Crystal	System	Functional	Remark	Minimum principal strain of the electrode matched to the film (tensile positive) [%]	Algebraically larger principal strain of the electrode made commensurate with the film (compression negative) [%]
shorted TiN/KNbO3/TiN ferroelectric capacitor (tetragonal P4mm film, all layers (001)-oriented)	17 cation planes thick, ending in KO, rock-salt TiN strained to fit the film, abrupt single-domain model	r2SCAN+rVV10	not checked against measurements	-6.0	-6.0
wurtzite Al0.67Sc0.33N(0001) film sandwiched between two Al(111) electrodes under short-circuit boundary conditions	film: 12 cation layers, single domain, alloy ordering: zigzag minority-cation chains, electrodes: FCC Al strained to film, interfaces: abrupt	r2SCAN+rVV10	not checked against measurements	0.0	0.5
metal-ferroelectric-metal stack of (111)-oriented Pca2_1 HfO2 and N-terminated VN(111) at zero bias	tFE = 6 cation layers, B1-VN strained to the FE lattice, abrupt monodomain model, P vs. cubic fluorite	r2SCAN+rVV10	not checked against measurements	-7.3	-4.9
ferroelectric Pca2_1 ZrO2(001) film sandwiched between W(110) electrodes under short-circuit conditions	single-domain ferroelectric 8 cation planes thick, misfit taken up by straining bcc W, abrupt interfaces, taking P = 0 for cubic fluorite	r2SCAN+rVV10	not checked against measurements	0.8	2.6